Simulation summary

1. wurtzite GaN, manganese atom occupying a gallium lattice site paired with a boron atom occupying a gallium lattice site, charge +2, spin 1, about Cs symmetry, nucleus: Ga with 4 N at 1.93 to 2.03 Å, 3.19 Å from the atom with the most spin, mean of 2 alike: DD-PBE0 on HSE06 geometries (remark: the isotropic part lacks core polarization) A_iso(⁶⁹Ga) 26.6 MHz, dipolar hyperfine coupling T(⁶⁹Ga) (A∥ = A_iso + 2T) 2.09 MHz